Simulation summary

According to r2SCAN+U, Fe1 O4 Os1 [C2/m] has a maximum spin polarization of the current over all directions of 0.0 %, a maximum altermagnetic splitting ΔE_max of 0.00 eV and an average altermagnetic spin splitting of 0.000 eV.
At the r2SCAN meta-GGA level, CaFeN [P42/mmc] shows a maximum spin polarization of the current over all directions of 0.0 %, a maximum altermagnetic splitting ΔE_max of 0.00 eV and an average altermagnetic spin splitting of 0.000 eV.
At the r2SCAN+rVV10 level, Cs1 Te2 V1 [P4_222] shows a maximum spin polarization of the current over all directions of 0.0 %, a maximum altermagnetic splitting ΔE_max of 0.00 eV, an average altermagnetic spin splitting of 0.000 eV and a stabilization energy of the best altermagnetic state over the best non-altermagnetic state of -13.3 meV per magnetic atom.
According to r2SCAN meta-GGA, Li2 Mn2 O3 [I4/mmm] has a maximum spin polarization of the current over all directions of 0.0 %, a maximum altermagnetic splitting ΔE_max of 0.00 eV, an average altermagnetic spin splitting of 0.000 eV and a stabilization energy of the best altermagnetic state over the best non-altermagnetic state of -55.0 meV per magnetic atom.